| Compound | Symmetry | Theory | E_f [eV per atom] |
|---|---|---|---|
| monoclinic Cs2N2SZn3 | Pc, No. 7 | r²SCAN | -0.43 |
| Sm2Zn6As7 | P3m1 | r²SCAN | -0.60 |
| Cs3Li2Mn2O8 | Cm | r2SCAN+U | -1.77 |
| orthorhombic Cu9O8 | Cmmm, No. 65 | r²SCAN | -0.68 |